an N dangling bond (backed by two Al and one Ga) near the interface of Si3N4 on the polar faces of Al0.25Ga0.75N, 0.8 Å into the Al0.25Ga0.75N from interface 2, the N face, (000-1), of Al0.25Ga0.75N against Si3N4, total charge 0, reaction: N-H → bare N + H on a nearby anion / HISS + transition-state theory with a kT/h prefactor (remark: one path at one site in one model; not checked against measurements) / log10 of the zero-point-corrected forward rate per second (at 125 °C): 1.2 / log10 of the zero-point-corrected forward rate per second (at 400 °C): 6.2 / log10 of the zero-point-corrected reverse rate per second (at 125 °C): 2.1 / log10 of the zero-point-corrected reverse rate per second (at 400 °C): 6.8
H-Si(111) surface with each top Si atom singly terminated, etch step (*Si)3SiBr + HCl(g) → (*Si)2SiBrCl + *SiH (HCl breaking the Si-Si back bond), 1.15 nm² cell / RPBE//r2SCAN+rVV10 (remark: not checked against measurements; other bonds change too; the product probably lies well above its usual form) / reaction energy (from the separated reactants to the product): 1.87 eV
α-quartz SiO2 (P3221), O_i-Zr_Si associate, charge -1, spin 1/2, about C1 symmetry, nucleus: Zr with 5 O at 1.95 to 2.06 Å, part of the defect, 2.06 Å from the atom with the most spin / r2SCAN on HSE06 geometries / quadrupole coupling eQVzz/h of ⁹¹Zr: -36.1 MHz / net spin on the atom (in its Voronoi cell): -0.019 electrons
reaction TiCpCl3* + H* → TiCpCl2* + HCl* on Al-terminated Al3Ti(110) precovered with 17.1 H per nm², 1.4 nm² cell / rev-vdW-DF2 (remark: the layer rearranges into a higher form than its reference, and a lower one may exist; the search may have missed a lower arrangement of the layer) / Ti-Cl distance in the transition state (breaking bond): 3.01 Å / Cl-H distance in the transition state (forming bond): 1.35 Å / magnitude of the transition state's imaginary frequency (rigid slab): 63 cm-1 / zero-point correction to the forward barrier: 0.00 eV